Calculated properties

* monoclinic CuZnSe2O6 (P21/c): DFT-r2SCAN volume 11.7 Å³/atom
* orthorhombic SnAu6Mg5 (Cmmm): DFT-HSE06 calculated band gap 0.00 eV
* rhombohedral Zn16PdHf2 (R3m): DFT-r2SCAN interband ε2 (0.5 eV) 93, interband ε2 (0.75 eV) 57, interband ε2 (1 eV) 38, interband ε2 (1.25 eV) 27, interband ε2 (1.5 eV) 23, interband ε2 (2 eV) 24
* monoclinic VTi2 (P21/m): DFT-r2SCAN states at the Fermi level 1.13 per eV per atom
* trigonal ordered Ta0.25Nb0.75Zn2 (P3m1): DFT-r2SCAN mean Bader charge (Ta) 0.61 e, mean Bader charge (Nb) 0.68 e, mean Bader charge (Zn) -0.33 e
* orthorhombic dicopper tin trisulfide (Imm2): DFT-r2SCAN energy of formation -0.42 eV/atom; vs measured: Cu2SnS3 (phase not stated): formation enthalpy = -263.79 kJ/mol (298 K, from measured reaction enthalpy plus reference data)
* tetragonal ZnNiCo2C (P4/mmm): DFT-r2SCAN permittivity at 633 nm (ε1) -4.8, permittivity at 633 nm (ε2) 19
* tetragonal PdNi2Cr (P4/mmm): DFT-r2SCAN mean Bader basin volume (Cr) 10.6 Å³, mean Bader basin volume (Ni) 12.0 Å³, mean Bader basin volume (Pd) 14.6 Å³